Relaxed structures from a DFT study of the reaction CoCl2* → CoCl* + Cl* on Al/Co-terminated CoAl(110) precovered with 6.6 Cl per nm²

They can include metastable forms and reference structures, such as a clean host or a free molecule. Learned potentials proposed many of the starting structures, and made any amorphous part.

A slab (Al32Cl6Co32), relaxed in rev-vdW-DF2 with the first 32 atoms held:
70
Lattice="9.8332 0 0 -3.2777 9.2708 0 0 0 22.5" pbc="T T F"
Al 0 0 6
Co 2.458 0 6
Al 4.917 0 6
Co 7.375 0 6
Co -0.819 2.318 6
Al 1.639 2.318 6
Co 4.097 2.318 6
Al 6.555 2.318 6
Al -1.639 4.635 6
Co 0.819 4.635 6
Al 3.278 4.635 6
Co 5.736 4.635 6
Co -2.458 6.953 6
Al 0 6.953 6
Co 2.458 6.953 6
Al 4.917 6.953 6
Co 0.819 1.159 8.007
Al 3.278 1.159 8.007
Co 5.736 1.159 8.007
Al 8.194 1.159 8.007
Al 0 3.477 8.007
Co 2.458 3.477 8.007
Al 4.917 3.477 8.007
Co 7.375 3.477 8.007
Co -0.819 5.794 8.007
Al 1.639 5.794 8.007
Co 4.097 5.794 8.007
Al 6.555 5.794 8.007
Al -1.639 8.112 8.007
Co 0.819 8.112 8.007
Al 3.278 8.112 8.007
Co 5.736 8.112 8.007
Al 0.004 0.002 9.986
Co 7.364 0.011 10.02
Co -0.806 2.312 10.003
Al 1.638 2.318 10.002
Co 4.083 2.325 10.003
Al 6.555 2.318 10.03
Al -1.635 4.637 9.99
Co 0.811 4.645 10.041
Al 3.274 4.634 9.985
Co 5.746 4.625 10.02
Co 2.456 6.942 10.014
Co -2.457 6.965 10.014
Al 4.916 6.954 9.992
Co -0.812 9.262 10.041
Al 1.634 9.27 9.991
Al 0 6.954 10.062
Co 5.692 1.106 11.943
Co 0.75 1.161 11.91
Co 2.527 3.475 11.91
Co 7.419 3.53 11.943
Co 4.039 5.802 11.884
Co 5.793 8.105 11.885
Co -0.918 5.74 11.984
Co 0.917 8.167 11.985
Al 3.216 1.206 12.093
Al 8.141 1.191 12.102
Al 0.061 3.432 12.094
Al 4.969 3.446 12.102
Al 6.494 5.828 12.079
Al 3.338 8.079 12.079
Al 1.578 5.832 12.166
Al -1.579 8.075 12.167
Cl 4.686 0.209 13.848
Cl -1.415 4.431 13.849
Cl 5.018 5.236 13.931
Cl 4.812 8.671 13.932
Cl 1.413 0.442 13.978
Cl 1.859 4.192 13.977
